With r²SCAN+rVV10, we obtain for the reaction Ta-O + HF → Ta-F + H-O of one molecule with one Ta-O bond in a-Ta2O5 (before exposure to the molecule, at a single typical 1.9 Å bond, target Ta 6-fold coordinated by O, leaving O 3-fold by Ta at 125° and 140° to the bond) (remark: a learned potential made the glass) a Bader atomic charge Q of the attacked tantalum centre of 2.97 e and a net atomic charge of the leaving O from Bader analysis of -1.21 e.